Calculated properties

r²SCAN gives YPt2Ga2 (I4/mmm) an unscreened free-carrier plasma energy ħω_p of 6.26 eV, a minimum Drude plasma frequency over polarization directions of 5.33 eV, a lowest plasmon energy ħω_pl of 14.16 eV, a plasmonic quality factor −ε_1/ε_2 at 633 nm of 1.2, an absorptance averaged over the solar spectrum in the opaque limit of 32 % and a luminous transmittance T_lum for a 10 nm thin film of 49 %.